## C₃₀H₁₈ [P2₁/c], at 2 gigapascals
rVV10 results
calculated smallest direct gap: 2.258 eV